| compound | symmetry | case | method | S at carrier concentration 1e+18 cm⁻³ and T = 600 K [μV K⁻¹] | S at carrier concentration 1e+19 cm⁻³ and T = 600 K [μV K⁻¹] | S at carrier concentration 1e+20 cm⁻³ and T = 600 K [μV K⁻¹] | S at carrier concentration 1e+21 cm⁻³ and T = 600 K [μV K⁻¹] |
|---|---|---|---|---|---|---|---|
| orthorhombic Ba2Cu3P4 | Ibam | free carriers (electrons) | HSE06 + SOC | -3 | -3 | -2 | 7 |